First-principles data

## uncovered Ru(0001) surface, reaction SiH3(NiPr2) → SiH3* + NiPr2* (dissociative adsorption), 1.01 nm² surface cell
r2SCAN+rVV10 results
remark: other bonds change too
QTAIM (Bader) charge of the reacting Ru atom at the transition state: 0.24 e
QTAIM (Bader) charge of the reacting Si atom at the transition state: 1.69 e
QTAIM (Bader) charge of the reacting N atom at the transition state: -1.05 e